Li2Mo4O13 (lithium tetramolybdate) in P-1 | r2SCAN+U | modulus of elasticity in shear 25 GPa | Young's modulus of elasticity 66 GPa